DFT results

MACE-MPA-0 (machine-learned potential) gives KO3 (space group P21) (remark: doubtful: it relaxed to a cell whose proportions differ from the given one's by over 8%) a lowest zone-center optical phonon frequency (negative if imaginary) of 50.21 1/cm.